First-principles data

## B2N2Se (P1, triclinic)
r2SCAN results
calculated density: 2.34 g/cm3
energy relative to competing phases: 23 meV/atom
E_coh: 5.98 eV per atom

## MnCoAs (P4/nmm), reaction: uptake_N2
the RPA on a reaction (on r2SCAN's orbitals) results
−ΔE_RPA for N2 uptake: 0.75 eV per molecule

## PbSn6GeS8 (Pm, monoclinic)
HSE06, with r2SCAN's spin-orbit correction results
calculated cell absorber Eg: 1.13 eV

## In2CrTe6 (P1, triclinic)
r2SCAN+rVV10 results
max. atomic moment: 3.09 μ_B
volume magnetization μ0M: 0.00 T
min(E_non-FM) − EFM: -27 meV per magnetic atom

## CuNiTe2 (P-3m1, trigonal)
the learned potential PET-OMATPES, at its own relaxed structure and not DFT's results
MLIP-relaxed volume: 19.38 Å³/atom
formation energy from a machine learning potential at its own optimized geometries: -0.088 eV per atom
MLIP energy above competing phases (MLIP-relaxed structures): 95 meV/atom

## ThNi2Pt3 (P6/mmm, hexagonal)
r2SCAN results
enthalpy of formation: -0.74 eV per atom

## Li4Pt9H27 (P-3m1, trigonal)
r2SCAN results
calculated density: 8.23 g/cm3
energy relative to competing phases: 5 meV/atom
E_coh: 3.20 eV per atom
total density of states (TDOS) at EF: 0.11 per eV per atom

## ScIn2N3 (I4/mmm)
r2SCAN results
atomic volume: 12.2 Å³/atom